We ran DFT-r2SCAN on ruthenium sesquisilicide [#60] and found that its magnetic moment is 0.00 μB per atom. We ran r2SCANh on Ga$_{7}$Ag$_{16}$TlB$_{8}$O$_{32}$ [#82] and found that its magnetic moment is 0.00 μB per atom.